DFT results

With GGA-PBE, we obtain for Pt6SiGe2 (P-6) an average DOS within approximately ±0.4 eV of the Fermi level of 0.210 states/eV per atom.

With GGA-PBEsol, we obtain for Si_i (q = 0) in CoNiSi4 (P-1) (36-site supercell) an average DOS within approximately ±0.4 eV of the Fermi level of 0.200 states/eV per atom.